Within r2SCAN+U, Ba2FeScO5 (Cmc21) is found to have an electron effective mass along c of 15 m_e and an electron effective mass along a of 24 m_e.